{"compound": "perovskite PbSnO3", "system": "stress-free, space group R3c, pseudocubic axes a ≤ b ≤ c, single domain at 0 K and fixed strain", "method": "PBEsol", "remark": "not checked against measurements; the cell is polar, so this may be a frozen ferroelectric's response", "c-axis relative permittivity between −1 and +1 MV/cm": 52.3, "change in c-axis polarization on applying 1 MV/cm along c with the stiffer polarity [μC/cm2]": 4.10, "energy-storage density W at E = 1 MV/cm (E ∥ c, stiffer polarity) [J/cm³]": 1.99, "induced dipole moment per unit volume at 1 MV/cm along +c or −c, whichever is dielectrically softer [μC/cm2]": 4.98, "energy storage density at 1 MV/cm in the softer direction along the c axis [J/cm³]": 2.58}
{"compound": "rutile TiO2", "system": "(101) film at -3% biaxial strain, space group P21/c, the ideal rutile cell's axes, single domain at 0 K and fixed strain", "method": "PBEsol", "remark": "the same calculation in r2SCAN+rVV10 missed its lab check; undoped rutile TiO2 comes out much too soft", "relative permittivity normal to the film between −1 and +1 MV/cm": 308, "change in out-of-plane polarization from 0 to 1 MV/cm [μC/cm2]": 27.19, "volumetric energy storage density (ESD) at 1 MV/cm applied across the film thickness [J/cm³]": 10.66}
{"compound": "rutile TiO2", "system": "(111) film clamped to the lattice of MoO2, space group C2/c, the ideal rutile cell's axes a ≤ b, single domain at 0 K and fixed strain", "method": "LDA", "remark": "the same calculation in r2SCAN+rVV10 missed its lab check; undoped rutile TiO2 comes out much too soft", "relative permittivity normal to the film between −1 and +1 MV/cm": 101, "change in out-of-plane polarization from 0 to 1 MV/cm [μC/cm2]": 8.86, "volumetric energy storage density (ESD) at 1 MV/cm applied across the film thickness [J/cm³]": 4.37}
{"compound": "perovskite (SrHfO3)_8 cell with 1 H inserted interstitially and Sc occupying 1 of the Hf positions", "system": "minimum-energy configuration among those sampled, fully optimized, P1 symmetry, a ≤ b ≤ c in pseudocubic notation, monodomain, clamped-cell response at 0 K", "method": "LDA", "remark": "not checked against measurements", "c-axis relative permittivity between −1 and +1 MV/cm": 28.9, "change in c-axis polarization from 0 to 1 MV/cm [μC/cm2]": 2.47, "c-axis energy storage density (ESD) at 1 MV/cm [J/cm³]": 1.23}
{"compound": "rutile-type TiO2 with 1 Hf substituted for Ti per 8 formula units", "system": "single-domain (001) film, -2% epitaxial strain, C2/m phase, parent rutile axes a ≤ b, T = 0 K, fixed strain", "method": "LDA", "remark": "the same calculation in r2SCAN+rVV10 missed its lab check; undoped rutile TiO2 comes out much too soft", "relative permittivity normal to the film between −1 and +1 MV/cm": 190, "change in out-of-plane polarization from 0 to 1 MV/cm [μC/cm2]": 16.77, "volumetric energy storage density (ESD) at 1 MV/cm applied across the film thickness [J/cm³]": 7.57}
{"compound": "TiO2 (anatase, 12 f.u.) with 1 of the Ti sites occupied by Ba and 1 of the O sites vacant", "system": "most stable configuration found, cell and ions fully relaxed, P1 symmetry, ideal anatase axes (a ≤ b), single-domain response at fixed strain, T = 0 K", "method": "r2SCAN+rVV10 with PBEsol's Born charges and ε∞", "remark": "this method missed its lab check; the anatase cell is partly reconstructed", "relative permittivity εr in the b direction from the D–E chord between ±1 MV/cm": 44.5, "polarisation response to a 1 MV/cm field along b, in the less polarisable sense [μC/cm2]": 3.71, "energy-storage density W at E = 1 MV/cm (E ∥ b, stiffer polarity) [J/cm³]": 1.84, "induced dipole moment per unit volume at 1 MV/cm along the dielectrically softer sense of b [μC/cm2]": 3.99, "energy storage density at 1 MV/cm along b, in the softer direction [J/cm³]": 2.01}
{"compound": "(001)-oriented rock-salt SrO/BaO superlattice", "system": "2 and 1 cation planes in turn, stress-free, space group I4/mmm, pseudocubic axes a ≤ b, single domain at 0 K and fixed strain", "method": "r2SCAN+rVV10 with PBEsol's Born charges and ε∞", "remark": "not checked against measurements", "effective dielectric permittivity across the layers for a field swing of ±1 MV/cm": 35.1, "field-induced out-of-plane polarization at 1 MV/cm [μC/cm2]": 3.02, "energy storage density at 1 MV/cm perpendicular to the layers [J/cm³]": 1.48}
{"compound": "rutile TiO2 with 2 Ga for Ti and 1 O vacancy in 8 formula units", "system": "lowest arrangement found, (110) film clamped to the lattice of SnO2, space group P1, the ideal rutile cell's axes a ≤ b, single domain at 0 K and fixed strain", "method": "PBEsol", "remark": "the same calculation in r2SCAN+rVV10 missed its lab check; for one orientation of the dopants; the cell is polar, so this may be a frozen ferroelectric's response; undoped rutile TiO2 comes out much too soft", "relative permittivity normal to the film between −1 and +1 MV/cm": 34.7, "induced OOP polarization at 1 MV/cm (dielectrically stiffer sense) [μC/cm2]": 2.98, "electrostatic energy density stored at 1 MV/cm in the dielectrically stiffer direction along the film normal [J/cm³]": 1.48}
{"compound": "rutile TiO2 with 1 Ti replaced by Al and 1 O by F in a supercell of 8 formula units", "system": "coherent (101) epitaxy on RuO2, most stable of the configurations tested, P1, ideal rutile setting, single-domain state at 0 K, strain held fixed", "method": "r2SCAN+rVV10 with PBEsol's Born charges and ε∞", "remark": "this method missed its lab check; for one orientation of the dopants; undoped rutile TiO2 comes out much too soft", "relative permittivity normal to the film between −1 and +1 MV/cm": 92.9, "induced OOP polarization at 1 MV/cm (dielectrically stiffer sense) [μC/cm2]": 8.13, "electrostatic energy density stored at 1 MV/cm in the dielectrically stiffer direction along the film normal [J/cm³]": 4.00}
{"compound": "perovskite-type BaZrO3 in which calcium replaces 4 of the barium atoms in 8 formula units", "system": "one quasi-random cell, stress-free, space group Pm, pseudocubic axes a ≤ b ≤ c, single domain at 0 K and fixed strain", "method": "r2SCAN+rVV10 with PBEsol's Born charges and ε∞", "remark": "not checked against measurements; the perovskite cell's tilts and polarity may come from its cation order; seems to include a switch that may be irreversible; the cell is polar, so this may be a frozen ferroelectric's response", "relative permittivity εr in the b direction from the D–E chord between ±1 MV/cm": 121, "polarisation response to a 1 MV/cm field along b, in the less polarisable sense [μC/cm2]": 5.63, "energy-storage density W at E = 1 MV/cm (E ∥ b, stiffer polarity) [J/cm³]": 3.05, "induced dipole moment per unit volume at 1 MV/cm along the dielectrically softer sense of b [μC/cm2]": 15.54, "energy storage density at 1 MV/cm along b, in the softer direction [J/cm³]": 0.88}
{"compound": "SrTiO3 with the perovskite structure", "system": "epitaxial (001) film at -0.5% misfit strain, I4/mcm symmetry, apc ≤ bpc, single-domain state at 0 K, strain held fixed", "method": "LDA", "remark": "the same calculation in r2SCAN+rVV10 missed its lab check; functionals disagree on whether it's polar; omits the quantum motion that keeps real SrTiO3 non-polar", "relative permittivity normal to the film between −1 and +1 MV/cm": 204, "change in out-of-plane polarization from 0 to 1 MV/cm [μC/cm2]": 17.94, "volumetric energy storage density (ESD) at 1 MV/cm applied across the film thickness [J/cm³]": 5.66}
{"compound": "perovskite BaZrO3", "system": "(111) film at +2% biaxial strain, space group R-3c, pseudocubic axes a ≤ b ≤ c, single domain at 0 K and fixed strain", "method": "r2SCAN+rVV10 with PBEsol's Born charges and ε∞", "remark": "not checked against measurements", "relative permittivity normal to the film between −1 and +1 MV/cm": 49.5, "change in out-of-plane polarization from 0 to 1 MV/cm [μC/cm2]": 4.30, "volumetric energy storage density (ESD) at 1 MV/cm applied across the film thickness [J/cm³]": 2.13}